## InGaAs2 (space group #8)
MACE-MPA-0 (machine-learned potential) results
enthalpy of formation: -0.28 eV atom⁻¹

## GeTiO4 (space group #31)
MACE-MPA-0 (machine-learned potential) results
enthalpy of formation: -2.48 eV atom⁻¹

## RhCo (space group Imma)
r2SCAN results
remark: doubtful: it includes the strain energy of another functional's geometry
enthalpy of formation: 0.31 eV atom⁻¹

## GeSn4C5 (space group #160)
SCAN results
remark: doubtful: it includes the strain energy of another functional's geometry
enthalpy of formation: 0.98 eV atom⁻¹

## K2EuZnSb2 (space group #26)
PBE+U results
enthalpy of formation: -0.58 eV atom⁻¹

## MnIrNiSn7 (space group #42)
PBE results
enthalpy of formation: -0.08 eV atom⁻¹

## NbIr (space group #123)
PBE results
enthalpy of formation: -0.54 eV atom⁻¹

## stannite-type Cu2CoSiS4
PET-OMat-S (machine-learned potential) results
remark: not the ground state
enthalpy of formation: -0.40 eV atom⁻¹

## KOs2S6 (space group #227)
PBE results
enthalpy of formation: -0.09 eV atom⁻¹

## Si6C5Ge (space group #156)
AM05 results
remark: doubtful: it includes the strain energy of another functional's geometry
enthalpy of formation: -0.03 eV atom⁻¹

## CoNiSi (space group #38)
MACE-MPA-0 (machine-learned potential) results
enthalpy of formation: -0.45 eV atom⁻¹

## PbZnSe2 (space group P-6m2)
PBE+D3 results
remark: doubtful: it includes the strain energy of another functional's geometry
enthalpy of formation: -0.39 eV atom⁻¹

## K5NaS3 (space group #189)
PBE results
enthalpy of formation: -0.90 eV atom⁻¹

## FeCo2Ni (space group #10)
SCAN results
remark: doubtful: it includes the strain energy of another functional's geometry
enthalpy of formation: -0.07 eV atom⁻¹

## CdBeSeTe (space group #156)
PBE results
enthalpy of formation: -0.42 eV atom⁻¹

## HfCrN2 (space group #187)
PBEsol results
enthalpy of formation: -0.99 eV atom⁻¹

## ZnAl2P2I2 (space group #5)
MACE-MPA-0 (machine-learned potential) results
enthalpy of formation: -0.38 eV atom⁻¹

## MgZn2SSe2 (space group P-3m1)
PET-OMat-S (machine-learned potential) results
enthalpy of formation: -0.68 eV atom⁻¹

## ScGa2B3N6 (space group Cm)
PBEsol results
enthalpy of formation: -0.70 eV atom⁻¹

## RuNiSi4 (space group #166)
r2SCAN results
remark: doubtful: it includes the strain energy of another functional's geometry
enthalpy of formation: -0.32 eV atom⁻¹

## WPF (space group #187)
LDA results
remark: doubtful: it includes the strain energy of another functional's geometry
enthalpy of formation: -0.51 eV atom⁻¹

## PtCuGa (space group #216)
PBEsol results
enthalpy of formation: -0.10 eV atom⁻¹

## HoMn6S8 (space group #1)
PBE results
enthalpy of formation: -1.02 eV atom⁻¹

## HfZrW2Cr2 (space group #44)
SevenNet-0 (machine-learned potential) results
enthalpy of formation: -0.21 eV atom⁻¹